Computed values

Formula, Symmetry, Case, Theory, Remark, Result
amorphous GaZnO_x (Ga/Zn = 1/1), -, "Zn atom (bonded to 4 O at 1.90 to 1.99 Å), no defects, quench #6", r2SCAN, such values missed their lab check; a learned potential made the glass, ⁶⁷Zn quadrupolar coupling constant C_Q -9.7 MHz; quadrupolar asymmetry 0.67
parallel bilayer of CdI2-type ZnBr2 in AbC CaB stacking, -, "site letters run upward through the stack, cations lowercase and anions uppercase", r2SCAN+rVV10, not checked against measurements, ΔE_stack vs. AbC AbC 53.34 meV per unit cell; interlayer distance between facing atomic planes 3.860 Å
CHCHCHCHCCH* → CHCCHCHCHC* + H* on Cu(111), -, -, optB88-vdW//rev-vdW-DF2, the same calculation in rev-vdW-DF2 missed its lab check, energy barrier for the surface reaction from the adsorbed initial state 0.56 eV
amorphous InZnO_x (In/Zn = 1/5), -, "Zn atom (neighbours O at 1.90, 1.92 and 2.12 Å; H at 1.73 Å; nearest metal In at 2.77 Å; 1.73 Å from the defect) at an O vacancy holding one H (charge -1; as H on metal; the missing O was bonded to 1 In and 3 Zn; nearest metals Zn at 1.7 Å, Zn at 1.9 Å, In at 2.1 Å, Zn at 2.6 Å and Zn at 2.9 Å)", r2SCAN ΔSCF, "not checked against measurements; a learned potential made the glass; it may ionize in a larger cell; metals trap two of the electrons, and in HSE06 such forms are almost never as stable as charge +1; without the cell's charged background, about 0.2 eV higher per unit of positive charge", Zn 2p core-level shift (CLS) from the mean Zn binding energy in the pristine film 0.06 eV
monoclinic HfO2, -, "Nb incorporated on the Hf sublattice neighboring N at an interstitial site (Nb_Hf–N_i), lowest-energy structure taken separately for each charge", r2SCAN, the pair may not be bound; the supercell may bias an open shell's anisotropy; not checked against measurements, "biaxial strain coefficient of the formation energy ((001) plane, tensile strain positive) in charge state +3, Fermi energy at the valence-band maximum -31 meV/%; strain sensitivity of the charged-state formation energy at the VBM, q = +3, uniaxial tensile stress along [100], signed per unit tensile strain 69 meV/%"
clean Ir(111) single-crystal surface, -, "ordered monolayer of the alcohol C8H18O (R-OH → RO* + ½ H2, R = octyl)", rev-vdW-DF2, this kind of calculation missed its lab check, "grafting density giving the lowest per-molecule energy (of 3.93, 4.49 and 5.24) 3.93 molecules/nm²"
zircon-type HfSiO4, -, "P incorporated on the Si sublattice neighboring Y incorporated on the Hf sublattice (P_Si–Y_Hf), charge -1, spin 1/2, about C1 symmetry, nucleus: O with 1 P at 1.68 Å and 2 Hf at 2.11 to 2.18 Å, 1.68 Å from the atom with the most spin", DD-PBE0 on HSE06 geometries, this charge is never the stable one, a_iso(¹⁷O) -140 MHz; anisotropic ¹⁷O hyperfine coupling constant b (A∥ = a + 2b) -26.4 MHz; quadrupolar coupling constant χ of oxygen-17 -4.23 MHz; Voronoi spin population of the atom 0.166 electrons
dangling O bond (one Ge back-bond) in the near-interface region of GeO2 on Ge(111), -, 5.3 Å into the a-GeO2 from interface 2, HSE06, one site in one model; this method missed its lab check, "Fermi contact coupling of 17O at the atom carrying the most spin, charge state 0 -35.6 MHz"
atomic Br adsorbed on Al-terminated D023-ZrAl3(110), -, -, rev-vdW-DF2, this method missed its lab check on binding energies, "ΔG_ads (harmonic approximation, 200 °C, 10 Pa) -2.64 eV; ΔG_ads (harmonic approximation, 300 °C, 10 Pa) -2.44 eV; ΔG_ads (harmonic approximation, 400 °C, 10 Pa) -2.23 eV"
aqueous conversion of TiO(H3SiO4)2(H2O)2 and H2O into the Ti(H3SiO4)2(OH)3(H2O)⁻ anion and H⁺, -, "ligand, in any protonation state: silicate", r2SCAN-D4/SMD//B3LYP-D4 with 12 explicit outer waters, the same calculation in ωB97M-V/SMD missed its lab check; the method's mean absolute error on like measurements is 2.6 log units, acid dissociation constant (pKa) at 25 °C 7.3
amorphous SiO2 with a surface OH density of 4.1 nm⁻², -, "N atom (in C11H24HfN3; bonded to H, 2 C and Hf; donating an H bond to O) of reacted HfCp(NMe2)3 (turned into C11H24HfN3 (with H from the slab, on O)), areal coverage of 0.69 per square nanometer", r2SCAN ΔSCF on r2SCAN+rVV10 geometries, "not checked against measurements; one small patch, and a learned potential made the glass; the surface is metastable, as it has a lower form; other products may be lower", "core-level N 1s binding-energy shift relative to N bonded to 2 C and Hf in gaseous HfCp(NMe2)3, a mean over 3 such atoms 2.17 eV; initial state contribution to the N 1s XPS shift relative to N bonded to 2 C and Hf in HfCp(NMe2)3 vapour, mean of 3 such atoms 2.26 eV; screening contribution to the N 1s binding-energy shift relative to N bonded to 2 C and Hf in cyclopentadienyltris(dimethylamido)hafnium vapour, averaged over 3 such atoms -0.09 eV"
TiTaN2, I41/amd, "Re migration by the interstitial mechanism, an ordered alloy", r2SCAN, not checked against measurements, "activation energy for migration in the [100] direction 1.60 eV; migration energy for three-dimensional diffusion 1.77 eV; solution energy at the highest saddle point, relative to bulk Re 10.24 eV"
amorphous In-Ga-Zn oxide (In:Ga:Zn = 2:1:1), -, "O atom (bonded to 3 In and 1 Zn; 3.95 Å from the defect) at an O vacancy holding two H (charge 0; as two H on metals; the missing O was bonded to 1 In, 2 Ga and 1 Zn; nearest metals Ga at 1.7 Å, Zn at 1.8 Å, In at 2.2 Å, Ga at 3.1 Å and In at 3.7 Å)", LAK on r2SCAN geometries, such values missed their lab check; a learned potential made the glass, ¹⁷O NMR quadrupolar coupling parameter C_Q 2.50 MHz
the gas-phase silylation Pt(acac)2 + SiH2Cl2 → Pt(SiHCl2)(acac) + Hacac, -, "Hacac: acetylacetone (enol), acac: acetylacetonate", transition-state theory with Eckart tunneling on PBE0-D3(BJ)//ωB97X-D3(BJ), not checked against measurements, log₁₀ of the second-order rate constant (cm³ molecule⁻¹ s⁻¹) in the infinite-pressure limit at 100 °C -27.5; log₁₀ of the second-order rate constant (cm³ molecule⁻¹ s⁻¹) in the infinite-pressure limit at 200 °C -24.7; log₁₀ of the second-order rate constant (cm³ molecule⁻¹ s⁻¹) in the infinite-pressure limit at 300 °C -22.9; log₁₀ of the second-order rate constant (cm³ molecule⁻¹ s⁻¹) in the infinite-pressure limit at 400 °C -21.5
amorphous Ga-Zn oxide (Ga:Zn = 5:1), -, "O atom (of a hydroxyl; neighbours Ga at 1.86 Å (which has 4 O), Ga at 1.90 Å (5 O); H at 0.983 Å; 0.98 Å from the defect) at interstitial H (charge +1; as a hydroxyl; nearest metals Ga at 2.4 Å, Ga at 2.6 Å, Ga at 2.6 Å, Ga at 2.8 Å and Ga at 3.4 Å), 1 eV broadening, energy scale calibrated to ZnO's measured peak", r2SCAN with a full core hole, such values missed their lab check; a learned potential made the glass; includes a lasting rearrangement of the glass, "X-ray absorption onset E_onset at the O K edge (0.25 Mb criterion) 534.44 eV; E_centroid (O K-edge XAS, 528–548 eV) 539.85 eV; energy position E_max of the only O K-edge XAS maximum 538.0 eV"
A-type La2O3, -, "Bi incorporated on the La sublattice (Bi_La), charge +1, spin 1/2, about C3v symmetry, nucleus: Bi with 4 O at 2.13 to 2.14 Å, part of the defect, 2.13 Å from the atom with the most spin", PBEsol on HSE06 geometries, this charge is never the stable one, Voronoi spin population of the atom 0.166 electrons
bixbyite In2O3, Ia-3, "Si at an interstitial site (Si_i), charge state +4", HSE06, -, on-site force constant of Si along the softest direction 43.7 eV/Å²; on-site force constant of Si along the intermediate principal axis 48.3 eV/Å²; largest eigenvalue of the on-site force-constant matrix of Si 51.1 eV/Å²
"fluorinated rutile SnO2(110), with 9.3 F per nm²", -, "reaction Sn* + 4 F* + iPrOH(g) → Sn vacancy + SnF3(OiPr)(g) + HF(g) at a top Sn atom (originally bonded to 5 O and 1 F), 1.29 nm² cell", RPBE//r2SCAN+rVV10, r2SCAN+rVV10 missed its lab check on which materials etch; sensitive to the slab's thickness, overall reaction energy per atom removed 2.91 eV
amorphous Ga-Zn oxide (Ga:Zn = 1:5), -, "O atom (bonded to 3 Zn at 1.90 to 1.93 Å), defect-free, quenched sample 3", r2SCAN, such values missed their lab check; a learned potential made the glass, ¹⁷O NMR quadrupolar coupling parameter C_Q 4.31 MHz; quadrupolar asymmetry 0.07
short-circuited TiN(111)/Hf0.5Zr0.5O2(001)/TiN(111) capacitor with a polar Pca2_1 film and Ti-terminated electrodes, -, "8 cation planes thick, ordered alloy, rock-salt TiN strained to fit the film, abrupt single-domain model, polarization counted from cubic fluorite, with 1/6 O added for each outermost cation at its top interface, at the bottom electrode", r2SCAN+rVV10, this method missed its lab check; sensitive to spin; includes any change in the interface's bonding, n-type SBH difference between polarization states (away from minus toward the electrode) 0.56 eV; effective charge-screening length l_eff 0.048 Å
Er replacing Al at the 180° (11-20) DW in wurtzite-phase AlN, -, "(11-20) armchair IDB, defect in the 0 charge state, 107 Å² of wall per defect, wall constrained to stay flat while moving", LDA on r2SCAN+rVV10 geometries, not checked against measurements, "ΔE‡ of the domain-wall step through the defect, easier direction 1.750 eV; energy barrier for the domain wall to step through the defect in the harder direction 1.750 eV; highest overall energy barrier for domain-wall motion past the defect in the easier direction 2.032 eV; highest overall energy barrier for domain-wall motion past the defect in the harder direction 2.033 eV; barrier to domain-wall motion in the defect-free reference, same wall area 1.946 eV"
a-InGaZnO (In:Ga:Zn = 3:2:1), -, "O atom (neighbours Ga at 1.93 Å (which has 4 O), In at 2.04 Å (4 O), In at 2.20 Å (5 O), In at 2.50 Å (5 O); 2.03 Å from the defect) at an O vacancy (charge +2; the missing O was bonded to 1 In, 1 Ga and 1 Zn; nearest metals Ga at 2.1 Å, Zn at 2.1 Å, In at 2.2 Å, Ga at 3.1 Å and Ga at 3.3 Å)", r2SCAN, such values missed their lab check; a learned potential made the glass, ¹⁷O NMR quadrupolar coupling parameter C_Q 2.46 MHz; quadrupolar asymmetry 0.50
Ru, P63/mmc, "random distribution of Cl on the Ru sublattice, defect-to-lattice-site ratio 3.1:100", r2SCAN on PBEsol geometries, -, density of states at the Fermi level 0.79 states/(eV atom)
gaseous InCl2I, -, name: dichloroiodoindium, G0W0@ωB97X-D3(BJ)//ωB97X-D3(BJ), not checked against measurements, "BE of occupied level 2 (levels counted from the highest, degeneracies grouped) 11.4 eV; BE of occupied level 3 (levels counted from the highest, degeneracies grouped) 11.9 eV; BE of occupied level 4 (levels counted from the highest, degeneracies grouped) 12.4 eV; BE of occupied level 5 (levels counted from the highest, degeneracies grouped) 12.6 eV; BE of occupied level 6 (levels counted from the highest, degeneracies grouped) 13.0 eV; BE of occupied level 7 (levels counted from the highest, degeneracies grouped) 15.1 eV"
non-crystalline CaMgSi2O6, -, "reaction Mg-O + NH3 → Mg-NH2 + H-O of one molecule with one Mg-O bond, at one 2.01 Å bond picked for a low transition state, with the attacked Mg bonded to 4 O, and the leaving O to 1 Si, 2 Mg and 1 Ca at angles of 87°, 113° and 126° to the bond, at the transition state", r2SCAN+rVV10, a learned potential made the glass; other bonds change too, partial charge of the attacked magnesium from Bader analysis 1.67 e; Bader charge q(O) of the leaving atom -1.54 e; q_Bader(N of the molecule) -1.52 e; Bader charge of the transferred hydrogen 0.66 e
reaction MoO2(acac)2* → MoO2(acac)* + acac* on Mo(110) precovered with 9.1 O per nm², -, "1.75 nm² cell, acac: acetylacetonate", rev-vdW-DF2, "the barrier may be too high, as the path starts above the reactants' lowest state; DFT didn't follow the whole path", "breaking Mo-O bond distance at the TS 2.10 Å; rigid-slab imaginary frequency at the first-order saddle point, given as a positive number 122 cm⁻¹; net adsorbate charge at the transition state from Bader analysis -1.63 e; zero-point energy contribution to the forward activation barrier -0.03 eV"
AlNi, Pm-3m, Sc incorporated on the Al sublattice (Sc_Al), optB86b-vdW on r2SCAN geometries, not checked against measurements, dissolution energy of Sc with elemental bulk Sc and Al as reference states 0.42 eV
wurtzite AlN, P63mc, "vanadium (V, which isn't a vacancy) on Al's site, net spin 2 μB at charge 0 and 3 μB at charge -1", HISS, this method missed its lab check, acceptor ionization energy (0/1-) 5.02 eV; (0/1-) level's depth below the conduction band minimum 1.60 eV
"metal–ferroelectric–metal stack (P4mm BaTiO3 (001) film, VN (001) electrodes, short-circuited)", -, "16 cation planes thick, ending in TiO2 below and BaO above, rock-salt VN strained to fit the film, abrupt single-domain model, polarized away from the top interface, at the interface that the polarization points toward", r2SCAN+rVV10, not checked against measurements, "interfacial O–V contact density (O in the film, V in the electrode) 12.7 per nm²; minimum O(film)–V(electrode) interatomic distance d_min 1.96 Å; mean interfacial bond length between film O and electrode V 2.00 Å; interfacial Ti–N contact density (Ti in the film, N in the electrode) 6.4 per nm²; shortest contact distance between film Ti and electrode N atoms 2.11 Å; mean interfacial bond length between film Ti and electrode N 2.11 Å"
held-flat layered hexagonal AlN with 6.25% O substituting on the anion sublattice and 2.08% charge-compensating vacancies on the cation sublattice, -, "clamped to the wurtzite phase's (0001) plane at -3% biaxial strain, Al47N45O3 cell", r2SCAN+rVV10, -, effective coordination number of Al 3.2; mean Al bond length 1.751 Å; effective coordination number of N 3.2; mean N bond length 1.754 Å; effective coordination number of O 2.0; mean O bond length 1.702 Å
In interstitial in a-Zr2Al2O7, -, "q = +1 e, Fermi level in mid-gap, arithmetic mean over the global-minimum sites of the cells", HSE06 on r2SCAN geometries, not checked against measurements; a learned potential made the glass, solution energy relative to an isolated In atom -0.91 eV
Cr segregant at the N-terminated Cu(111)/TiN(111) coincidence interface, -, "one solute per 0.66 nm² of interface, lattice-matched at 4:3 surface cells with a 30° twist, mismatch strain of -2.4% and -2.4% taken up by TiN", r2SCAN, "not checked against measurements; an idealized interface, with no sites tried inside the TiN; the two sides sheared, so it depends on the coverage", "ΔE_seg for the most stable segregation site, bulk Cu substitutional reference (negative = attractive) -1.14 eV"